{"formula": "NbAuAl", "sg": "I4mm", "case": "neutral Au vacancy, 27 atoms per supercell", "xc": "r²SCAN", "mean outward displacement of first-shell atoms from the defect site [Å]": -0.045, "largest displacement of a host atom [Å]": 0.105}
{"formula": "Ba3RuN3", "sg": "P63/m", "case": "neutral N vacancy, 28-atom cell", "xc": "r²SCAN", "mean outward displacement of first-shell atoms from the defect site [Å]": 0.237, "largest displacement of a host atom [Å]": 0.237}
{"formula": "Ta4CuGa", "sg": "I422", "case": "neutral Cu vacancy, 24 atoms per supercell", "xc": "r²SCAN", "mean outward displacement of first-shell atoms from the defect site [Å]": -0.021, "largest displacement of a host atom [Å]": 0.027}
{"formula": "K4H3F", "sg": "I4/mmm", "case": "neutral F vacancy, 32 atoms per supercell", "xc": "r²SCAN", "mean outward displacement of first-shell atoms from the defect site [Å]": 0.133, "largest displacement of a host atom [Å]": 0.162}
{"formula": "Li3IrO4", "sg": "P-1", "case": "neutral O vacancy (next to 2 Ir and 4 Li), 32-atom cell", "xc": "r²SCAN", "mean outward displacement of first-shell atoms from the defect site [Å]": 0.022, "largest displacement of a host atom [Å]": 0.171}
{"formula": "Mo4SSe3Te4", "sg": "P1", "case": "neutral S-on-Mo antisite (next to 2 S, 2 Se and 2 Te), 24-atom cell", "xc": "r2SCAN+rVV10", "mean outward displacement of first-shell atoms from the defect site [Å]": 0.192, "largest displacement of a host atom [Å]": 0.668}
{"formula": "Zr3TiAs4", "sg": "P3m1", "case": "neutral As vacancy (site 1 of 4), 32-atom cell", "xc": "r²SCAN", "mean outward displacement of first-shell atoms from the defect site [Å]": 0.117, "largest displacement of a host atom [Å]": 0.183}
{"formula": "LaSc2BiO6", "sg": "Pmm2", "case": "neutral Sc vacancy, 30-atom cell", "xc": "HSE06", "mean outward displacement of first-shell atoms from the defect site [Å]": 0.556, "largest displacement of a host atom [Å]": 2.486}
{"formula": "Sr2RhZn", "sg": "R3m", "case": "neutral Sr vacancy (site 2 of 2), 28 atoms per supercell", "xc": "r²SCAN", "mean outward displacement of first-shell atoms from the defect site [Å]": -0.015, "largest displacement of a host atom [Å]": 0.152}
{"formula": "MgScAu4Al2", "sg": "R-3m", "case": "neutral Au vacancy (next to 4 Al, 6 Au, 3 Mg and 1 Sc), 32 atoms per supercell", "xc": "r²SCAN", "mean outward displacement of first-shell atoms from the defect site [Å]": -0.056, "largest displacement of a host atom [Å]": 0.186}
{"formula": "Y2Pd6B", "sg": "P4/mmm", "case": "neutral B vacancy, 36 atoms per supercell", "xc": "r²SCAN", "mean outward displacement of first-shell atoms from the defect site [Å]": -0.050, "largest displacement of a host atom [Å]": 0.068}
{"formula": "Cs2SiS3", "sg": "C2/m", "case": "neutral S-on-Si antisite defect, 36 atoms per supercell", "xc": "HSE06", "mean outward displacement of first-shell atoms from the defect site [Å]": 0.167, "largest displacement of a host atom [Å]": 0.427}
{"formula": "Cs2Zn3S4", "sg": "Ibam", "case": "neutral S vacancy, 36 atoms per supercell", "xc": "r²SCAN", "mean outward displacement of first-shell atoms from the defect site [Å]": -0.253, "largest displacement of a host atom [Å]": 0.347}
{"formula": "SrTaIr2Al", "sg": "I-4m2", "case": "neutral Ir vacancy, 25 atoms per supercell", "xc": "r²SCAN", "mean outward displacement of first-shell atoms from the defect site [Å]": 0.133, "largest displacement of a host atom [Å]": 0.238}
{"formula": "Ti6PdBi", "sg": "Pm-3", "case": "neutral Pd vacancy, 32-atom cell", "xc": "r²SCAN", "mean outward displacement of first-shell atoms from the defect site [Å]": 0.053, "largest displacement of a host atom [Å]": 0.058}
{"formula": "Mn4FeGe3", "sg": "P-31m", "case": "neutral Fe-on-Ge antisite defect, 32 atoms per supercell", "xc": "r²SCAN", "mean outward displacement of first-shell atoms from the defect site [Å]": -0.029, "largest displacement of a host atom [Å]": 0.183}
{"formula": "BeCdZn2S4", "sg": "Cm", "case": "neutral S vacancy (site 6 of 8), 32 atoms per supercell", "xc": "r²SCAN", "mean outward displacement of first-shell atoms from the defect site [Å]": -0.232, "largest displacement of a host atom [Å]": 0.852}
{"formula": "GaAl5PAs5", "sg": "Pmm2", "case": "neutral As vacancy (site 4 of 5), 24 atoms per supercell", "xc": "r²SCAN", "mean outward displacement of first-shell atoms from the defect site [Å]": -0.146, "largest displacement of a host atom [Å]": 0.882}
{"formula": "Hf4TiS4Se6", "sg": "P3m1", "case": "neutral Hf vacancy (site 1 of 4), 45-atom cell", "xc": "r2SCAN+D3(BJ)", "mean outward displacement of first-shell atoms from the defect site [Å]": 0.426, "largest displacement of a host atom [Å]": 0.872}
{"formula": "ordered Cd0.75Zn0.25S0.5Se0.5", "sg": "Amm2", "case": "neutral S vacancy (4-fold site), 32 atoms per supercell", "xc": "PBEsol", "mean outward displacement of first-shell atoms from the defect site [Å]": -0.452, "largest displacement of a host atom [Å]": 0.940}
{"formula": "NiAgCu5", "sg": "I4mm", "case": "neutral Cu-on-Ag antisite defect, 35 atoms per supercell", "xc": "r²SCAN", "mean outward displacement of first-shell atoms from the defect site [Å]": -0.056, "largest displacement of a host atom [Å]": 0.080}
{"formula": "Hf2Ga2Al", "sg": "Fdd2", "case": "neutral Ga-on-Al antisite, 30-atom cell", "xc": "r²SCAN", "mean outward displacement of first-shell atoms from the defect site [Å]": 0.000, "largest displacement of a host atom [Å]": 0.029}
{"formula": "MgYAu2", "sg": "P4/mmm", "case": "neutral Y vacancy, 32 atoms per supercell", "xc": "r²SCAN", "remark": "doubtful: a label or description may not fit the structure that was computed", "mean outward displacement of first-shell atoms from the defect site [Å]": -0.013}
{"formula": "Sc3InHf2N6", "sg": "Pm", "case": "neutral Sc-on-Hf antisite (site 1 of 2), 24-atom cell", "xc": "r²SCAN", "mean outward displacement of first-shell atoms from the defect site [Å]": 0.018, "largest displacement of a host atom [Å]": 0.025}